Calculated properties

Task: estimate the DFT-HSE06 result for a (100) slab of ordered Cd0.8Zn0.2Te (I-4) (20.2 Å slab).
Answer: valence band maximum below the vacuum level 5.64 eV